Calculated properties

Bi2La2PSc2 (space group I4/mmm, #139), (100) surface plane, t_film = 12.1 Å by r2SCAN -> N(E) within ~0.2 eV of EF 0.981 states/eV per atom
Fe2MnNi3 (space group Amm2, #38), (010) surface plane, t_film = 3.4 Å by HSE06 -> N(E) within ~0.2 eV of EF 0.243 states/eV per atom, spin polarization around the Fermi energy 21.70 %, largest atomic spin magnetic moment 4.283 μ_B